Calculated properties

crystal  system  theory  remark  result
gas-phase TaCl2Br fragmenting into TaClBr and atomic chlorine  -  ωB97M-V//ωB97X-D3(BJ)  not checked against measurements; a ground state's spin is unsure  BDE(0 K) 4.80 eV
amorphous SiO2 surface with an OH density of 4.1 nm⁻²  methoxo(methyl)bis(methylcyclopentadienyl)hafnium adsorbed on a full inhibitor layer of trimethoxy(propyl)silane (bound by Si(nPr)(OMe)3 + H* → SiC5H13O2* + CH4O; 2.8 per nm²), less one molecule per cell,, 1.45 nm² supercell  transition-state theory on optB88-vdW//r2SCAN+rVV10  not checked against measurements; one patch of a glass that a learned potential made; the slab has a lower form; with estimated vibrations  activation energy for molecular desorption from the Arrhenius equation at 250 °C 1.09 eV; log10 k_des (k_des in s⁻¹) for desorption of the intact molecule at 150 °C 5.8; log10 k_des (k_des in s⁻¹) for desorption of the intact molecule at 250 °C 8.3; log10 k_des (k_des in s⁻¹) for desorption of the intact molecule at 350 °C 9.9
gas-phase dissociative ionization e⁻ + MnMe(CO) → MnMe⁺ + CO + 2 e⁻  -  r2SCAN-D4//ωB97X-D3(BJ)  not checked against measurements; a structure keeps a stray imaginary mode  thermochemical reaction threshold ΔE(0 K) 7.73 eV
a shorted capacitor of polar (Pca21) Hf0.5Zr0.5O2 (001) between W(110) electrodes  8 cation planes thick, ordered alloy, bcc W strained to fit the film, abrupt single-domain model, polarization counted from cubic fluorite, with 1/2 F added for each outermost cation at its top interface, polarized toward the top interface, planes counted from the interface that the polarization points away from  r2SCAN+rVV10  not checked against measurements  average atoms-in-molecules (AIM) charge per cation in cation layer 1 2.45 e; average atoms-in-molecules (AIM) charge per cation in cation layer 2 2.67 e; average atoms-in-molecules (AIM) charge per cation in cation layer 3 2.67 e; average atoms-in-molecules (AIM) charge per cation in cation layer 4 2.67 e; average atoms-in-molecules (AIM) charge per cation in cation layer 5 2.67 e; average atoms-in-molecules (AIM) charge per cation in cation layer 6 2.67 e